DFT results

[r2SCAN] YCo₄Sn₂Ge₄ in I-42m: resistivity times mean free path along worst axis = 41.2 ×10⁻¹⁶ Ω m²
[r2SCAN] Ni₆IrZn in P4/mmm: resistivity times mean free path along worst axis = 11.6 ×10⁻¹⁶ Ω m², spin polarisation of current = 49 %
[r2SCAN] Ti₂Rh in Cmcm: resistivity times mean free path along worst axis = 22.5 ×10⁻¹⁶ Ω m², spin polarisation of current = -2 %
[r2SCAN] CaPdSi₂ in Cmcm: resistivity times mean free path along worst axis = 24.3 ×10⁻¹⁶ Ω m²
[r2SCAN+rVV10] BaCuCrTe3 in Cmcm: resistivity times mean free path along worst axis = 298 ×10⁻¹⁶ Ω m², spin polarisation of current = 77 %
[r2SCAN] ZrCo₆As₄ in P-6m2: resistivity times mean free path along worst axis = 74.0 ×10⁻¹⁶ Ω m²
[r2SCAN] ordered Zr₀.₈Ti₀.₂Ru in P4/mmm: resistivity times mean free path along worst axis = 19.7 ×10⁻¹⁶ Ω m²
[r2SCAN] YRhAu₂ in P4/mmm: resistivity times mean free path along worst axis = 43.3 ×10⁻¹⁶ Ω m²
[r2SCAN] Pd₄ZnAl in Pnma: resistivity times mean free path along worst axis = 15.4 ×10⁻¹⁶ Ω m²
[r2SCAN+rVV10] AsSe₅ in Cm: resistivity times mean free path along worst axis = 187 ×10⁻¹⁶ Ω m²
[r2SCAN] Mg₅Pd₄In₄ in I4/m: resistivity times mean free path along worst axis = 19.9 ×10⁻¹⁶ Ω m²
[r2SCAN] Y₃Sc₃CoIn₂ in P-62m: resistivity times mean free path along worst axis = 44.2 ×10⁻¹⁶ Ω m², spin polarisation of current = 8 %
[r2SCAN] InIr₃Te₅ in P2/m: resistivity times mean free path along worst axis = 135 ×10⁻¹⁶ Ω m²
[r2SCAN] Ca₂YScS₄ in P2/m: resistivity times mean free path along worst axis = 24.8 ×10⁻¹⁶ Ω m²
[r2SCAN] Ni₇GaB₂ in I4/mmm: resistivity times mean free path along worst axis = 19.4 ×10⁻¹⁶ Ω m², spin polarisation of current = -5 %
[r2SCAN] Ti₃NiRu₂ in P4/mmm: resistivity times mean free path along worst axis = 25.3 ×10⁻¹⁶ Ω m²